First-principles data

According to BEEF-vdW, orthorhombic VMgO₃ [Cmcm] has a largest atomic spin magnetic moment of 0.998 Bohr magnetons.

According to SCAN+rVV10, selenium replacing bromine in a sheet of LaBrI₂ (1/8 substitution) (remark: doubtful: differences from other cells or methods may come from unequal k-meshes, smearings or other settings) has a largest atomic spin magnetic moment of 0.486 Bohr magnetons.